BO* → B* + O* on Al-terminated θ-CuAl2(001) | rev-vdW-DF2 | B-O bond length in the transition state (breaking bond): 2.25 Å | absolute value of the transition-state imaginary frequency, frozen slab: 170 1/cm | Bader charge on the adsorbate in the transition state (net): -3.13 e | ΔZPE‡ (forward): -0.03 eV
TiN(111), with a full layer of O in the places of the next N, after adsorbing 3.2 Cl per nm², reaction 1/2 Cl2(g) → Cl(surface), surface area of 0.93 nm² per cell | rev-vdW-DF2//r2SCAN+rVV10 (remark: not checked against measurements; a rebuilt layer, which a real surface needn't reach) | integral reaction energy at this coverage, averaged from zero coverage: -1.92 eV
gas-phase abstraction reaction of WF6 with SiH3 to give WF5 and SiH3F | PBE0-D3(BJ)//ωB97X-D3(BJ) (remark: the same calculation in ωB97M-V missed its lab check on transition metals' reaction enthalpies; strong spin-orbit coupling is left out) | heat of reaction ΔH at 298 K: -114.4 kJ/mol
complex of In(CH3)3 with atomic hydrogen that precedes the gas-phase abstraction yielding In(CH2)(CH3)2 and H2, spin multiplicity 2 | PW6B95-D3(BJ)//ωB97X-D3(BJ) (remark: not checked against measurements) | 298 K enthalpy referenced to the isolated reactants: -50.1 kJ/mol